crystal & space group & system & functional & result \\
\hline
RuIr intermetallic & P4/mmm & +2.25% biaxial strain in the (001) plane, other dimensions held & MACE-MPA-0 (machine-learned potential) & energy relative to the unstrained structure 37.22 meV/atom; average of the two in-plane principal stresses (tension taken as positive) 17.43 GPa \\
PbSn4Se5 (lead tin selenide) & I4/mmm & - & PET-OMat-S (machine-learned potential) & V/N 28 Å3/atom \\